Compound; Symmetry; System; lab value; Theory; Remark; Result
Co5Al4; I4/mmm; -; -; rSCAN; -; magnetization M 0.8 μB per atom
Y2Cu4Sb5; I4/mmm; -; -; r²SCAN; -; "cell parameter a 4.298 angstrom; c-axis lattice parameter 25.69 angstrom; mass per unit volume 7.284 g/cm3; mean nearest-neighbour (NN) spacing 2.793 angstrom"
Ga6TeSe2S3; P3m1; +1.5% uniaxial strain along [1-100]; -; r²SCAN+D3(BJ); -; atomic volume 24 Å³/atom
Ni5Cu2Sn; I4/mmm; -; -; GGA-PBEsol; -; softest optical mode frequency at q = 0 (negative if unstable) 132.4 cm^-1
Y3La3Ta2O14; C2; -; -; r²SCAN; -; calculated bandgap 4.1 eV
CO; Pnma; at 2 GPa; -; rev-vdW-DF2; -; atomic volume 16 Å³/atom
Heusler FeCo2Ga; -; at 6 GPa; FeCo2Ga (Fm-3m) at ambient pressure: saturation moment per atom = 1.29 μB (at 4.2 or 5 K); HSE; -; magnetization M 1.3 μB per atom
Sc6WO12; R-3; -2.4% biaxial strain in the (0001) plane; -; PET-OMAD-S+D3(BJ) (machine-learned potential); -; "elastic strain energy 14.18 meV atom⁻¹; mean in-plane stress σ_∥ (positive = tensile) -8.991 GPa"
SrMgSn2Se4; Cmmm; +3% biaxial strain in the (100) plane; -; r²SCAN; doubtful; "real refractive index (589 nm) 4.043; optical constant k at λ = 589 nm 2.335"
CrRuBr6; C2/m; -; -; HSE; -; magnetization M 0.6 μB per atom
Mn6ZnGeN2; P4/mmm; -; -; GGA-PBEsol; -; "cell parameter a 3.723 angstrom; c-axis lattice parameter 7.457 angstrom; mass per unit volume 7.965 g/cm3; mean nearest-neighbour (NN) spacing 2.009 angstrom"
Cu5Co7; P3m1; -; -; PET-OMat-S (machine-learned potential); -; "isotropic shear modulus μ (Hill approximation) 69.10 GPa; polycrystalline Young's modulus (Hill) 181.7 GPa; elastic stiffness coefficient c11 277.3 GPa; elastic stiffness coefficient c12 136.0 GPa; elastic stiffness coefficient c13 87.35 GPa; elastic stiffness coefficient c33 296.9 GPa"